Calculated properties

PtNiGeSi [P21/m] by PET-OMat-S (machine-learned potential) -> volume 14.7 Å³/atom
Sr3ZrHfTiO9 [#38] by PET-OMat-S (machine-learned potential) -> volume 13.7 Å³/atom
InGa3Te4 [P3m1] by r²SCAN+D4 -> calculated smallest direct gap 0.660 eV
NbWV2O8 [#47] by DFT-PBE -> volume 11.1 Å³/atom